First-principles data

| compound | case | method | shortest O-W bond length between adsorbate and surface [Å] |
|---|---|---|---|
| MeCHO adsorbed on W(110), with half a layer of O in threefold hollows (2×1) | coverage 0.88 per nm², intact | rev-vdW-DF2 | 2.08 |